Formula  Symmetry  System  Theory  Remark  Result
trigonal CEuSeZn2  P3m1  -1% biaxial strain in the (0001) plane  PBE  -  maximum spin magnetic moment on a single atom 6.565 μ_B; strain energy 1.623 meV per atom; mean in-plane stress (negative in compression) -1.361 GPa
tetragonal scandium tantalum oxide ScTaO4  P-4m2  at 10 GPa  PBE  -  electron effective mass 0.64 m_0
monoclinic Hf2N3Si  C2/m  -  PET-OMat-S (machine-learned potential)  -  arithmetic mean of the Voigt and Reuss shear moduli 145.1 GPa; modulus of elasticity (Hill average) 361.2 GPa; ν (Hill average) 0.244; aggregate compressional wave velocity VP 6.200 km s⁻¹; polycrystalline shear wave velocity 3.606 km s⁻¹; elastic Debye temperature θD 542.4 K
tetragonal Pb2S2TeZn  I4mm  -  PET-OMAD-S (machine-learned potential)  -  atomic volume 27.5 Å³ per atom
m-B3Ni4  -  -  r2SCAN  -  electronic density of states near the Fermi level (within about 0.4 eV) 0.398 states/eV per atom
trigonal C2Hf5N4Ti  P-3m1  -  r2SCAN  doubtful: it includes the strain energy of another functional's geometry  heat of formation -1.63 eV per atom
monoclinic sodium copper sulfide Na2Cu4S3  C2/m  -1.2% biaxial strain in the (010) plane  SevenNet-0 (machine-learned potential)  -  strain energy 1.092 meV per atom; mean in-plane stress (negative in compression) -0.859 GPa
tetragonal lutetium niobium oxide LuNbO4  P-4m2  -  mBJ  doubtful  electron effective mass 0.89 m_0